First-principles data

1. (110) GaCuPt4 surface (C2/m, no. 12), 10.8 Å slab: HISS work function 4.83 eV
2. (10-10) Cu2IrMg3 surface (P-3m1, no. 164), 11.4 Å slab: DFT (LDA) work function 4.01 eV
3. (001) Al5Pd6 surface (Immm, no. 71), 12.9 Å slab: v2-sregTM work function 4.82 eV
4. (311) NiSi2 surface (Fm-3m, no. 225), 19.5 Å slab: r²SCAN+rVV10 work function 5.00 eV [observed: NiSi2 (Fm-3m): work function 5.03 eV]
5. (110) NiAuSb surface (F-43m, no. 216), 4.2 Å slab: DFT-PBEsol work function 4.75 eV
6. Ba3LaO4 (Pmn21), (010) surface, 7.6 Å film: DFT-r2SCAN work function 2.70 eV
7. (010) CoMo2W2 surface (Cm, no. 8), 7.8 Å slab: DFT-r2SCAN work function 3.83 eV
8. CuCo4, thin (110)-oriented layer, parent-cubic {210} orientation, thickness of about 12 Å, with replacement of the outermost cobalt by ruthenium: DFT-HSE06 work function 4.18 eV
9. (100) InPt2Ca2 surface (C2/c, no. 15), 19.3 Å slab: DFT-r2SCAN work function 3.26 eV
10. (101) Sc5Si3 surface (I4/mcm, no. 140), 4.8 Å slab: DFT-PBEsol work function 3.36 eV
11. (10-10) Ga6Au3Sr2 surface (P-62m, no. 189), 6.8 Å slab: DFT-HSE06 work function 3.33 eV
12. (100) Al5NiPtBa surface (Imm2, no. 44), 10.3 Å slab: SOGGA work function 3.76 eV
13. (100) ZnHfMg surface (P4/nmm, no. 129), 6.4 Å slab: rev-vdW-DF2 work function 3.79 eV
14. NiGe4 (P4/nbm), (101) surface, 3.8 Å film: vdW-DF-C09 work function 4.65 eV
15. (10-10) InPd2Ti surface (P63/mmc, no. 194), 11.4 Å slab: DFT-PBEsol work function 4.61 eV
16. Cu3Au2, thin (001)-oriented layer, approximately 15 Å thick: DFT-PBEsol work function 4.97 eV
17. BiTeSe4 (P-1, no. 2), atomically thin sheet, 1 layer thick: HSE06+D3(BJ) work function 6.11 eV
18. RuGaO4, (001) film, about 8 Å thick ({101} on the underlying tetragonal axes): DFT-r2SCAN (remark: doubtful) work function 6.14 eV
19. (001) Ga2NiBa surface (Cmcm, no. 63), 10.6 Å slab: DFT-r2SCAN work function 3.21 eV
20. SnW2TaS8, P replacing S (P_S) (next to 3 W) in a sheet, 1 out of 32: WC work function 5.83 eV
21. (100) ordered PtGe0.5Sn0.5 surface (Pmmn, no. 59), 7.9 Å slab: r²SCAN+SOC work function 4.76 eV
22. (100) Pt5Rh2Mo2 surface (C2/m, no. 12), 8.2 Å slab: DFT-PBEsol work function 5.10 eV
23. (110) SnAg surface (I4/m, no. 87), 7.5 Å slab: mTASK work function 3.88 eV
24. (010) Al5Cu2CoRh2 surface (Amm2, no. 38), 4.2 Å slab: EV93 work function 4.26 eV
25. (100) Co2RhIr surface (I-4m2, no. 119), 5.4 Å slab: vdW-DF-cx work function 4.82 eV
26. YbTl3, (111) film, about 8 Å thick: HSEsol work function 3.62 eV
27. (100) Ga4Ca surface (I4/mmm, no. 139), 13.0 Å slab: PBEsol+D3(BJ) work function 3.89 eV
28. (100) Cu5Au surface (Cmmm, no. 65), 3.7 Å slab: DFT-HSE06 work function 4.69 eV
29. MnCoGe (Pnma), (010) surface, 7.4 Å film: HSEsol work function 4.72 eV
30. (001) TcUC2 surface (Pnma, no. 62), 11.0 Å slab: r²SCAN+SOC work function 4.71 eV
31. La3Cr2N6 (I4/mmm), (101) surface, 11.2 Å film: DFT-PBEsol work function 3.54 eV
32. (001) RhIr2 surface (I41/amd, no. 141), 22.9 Å slab: TASK work function 5.00 eV